RuP4 in P21/c; r²SCAN+rVV10; ΔHf -0.5 eV atom⁻¹
barium mercury selenide BaHgSe2 in I4/mcm, #140; r²SCAN+rVV10; ΔHf -1.3 eV atom⁻¹
kotoite-type B2Ni3O6; r²SCAN; ΔHf -1.8 eV atom⁻¹
alpha-MnS in Fm-3m; PBE; ΔHf -0.5 eV atom⁻¹; vs lab value: formation enthalpy -51.2 kcal/mol (α, 298 K)
ZrMnIr2 intermetallic in P4/mmm, #123; r²SCAN; ΔHf -0.8 eV atom⁻¹
barium titanium tungsten oxide BaTiWO6 in P312, #149; r²SCAN; ΔHf -3.0 eV atom⁻¹
Hg3TiS2Cl6 in P-3m1; r²SCAN+rVV10; ΔHf -1.1 eV atom⁻¹
BiCaClO2 in I4mm, #107; r²SCAN+rVV10; ΔHf -2.3 eV atom⁻¹